First-principles data

HSE06 hybrid DFT run on Ac2KCsCl8 in Imma, #74 finished: mixing energy relative to KAcCl4 and CsAcCl4 in the Fd-3m structure = -0.864 meV atom⁻¹